formula, symmetry, case, functional, remark, surface energy γ [J/m^2]
tetragonal ZrNi₂Al₅ intermetallic, I4/mmm, "(100) facet, slab thickness = 4.0 Å", HSE06, doubtful: it includes the strain energy of another functional's geometry, 1.94
hexagonal ScZnIn intermetallic, P6₃mc, "(112̄0) facet, slab thickness = 6.7 Å", BEEF-vdW, doubtful: it includes the strain energy of another functional's geometry, 1.13
orthorhombic CsAc₂F₇ (cesium actinium fluoride), Cmmm, "(100) facet, slab thickness = 11.6 Å", r²SCAN, -, 0.39
MgCu3Ga2, P63/mmc, "(10-10) surface, 3.6 Å film", PET-OMat-S (machine-learned potential), -, 1.17
orthorhombic HfIn₂ intermetallic, Cmmm, "(010) facet, slab thickness = 20.2 Å", rMS-RPBEl, doubtful: it includes the strain energy of another functional's geometry, 1.13
TiMnIrSn, F-43m, "(110) surface, 8.7 Å film", PBEsol, doubtful, 1.81
monoclinic MoIr₅ intermetallic, C2/m, "(010) facet, slab thickness = 7.7 Å", N12, doubtful: it includes the strain energy of another functional's geometry, 3.31
RbO2F2, C2/m, "(100) surface, 6.7 Å film", HSE06, doubtful: it includes the strain energy of another functional's geometry, 0.00
TiCoAl, P-62m, "(10-10) surface, 19.9 Å film", PBEsol, -, 2.34
BaZrWN4, P21/m, "(110) surface, 8.0 Å film", r2SCAN+SOC, "doubtful: the cells may differ in a second way, such as a distortion that only some of them made, so their differences needn't come from the stated change", 0.92
tetragonal Hg₂ZnTe₃ (mercury zinc telluride), I4̄m2, "(100) facet, slab thickness = 9.0 Å", PET-MAD-S 1.6 (machine-learned potential), -, 0.23
L10 CdPd(110) surface, -, slab thickness = 8.5 Å, PBEsol, -, 1.27